Calculated properties

Calculations on HK2NO7S2 (space group P2_1/c) with r2SCAN+SOC yield a valence spin splitting of 0.00 meV, a valence spin splitting coefficient α of 0.00 eV Å, a conduction spin splitting of 0.00 meV and a conduction spin splitting coefficient α of 0.00 eV Å.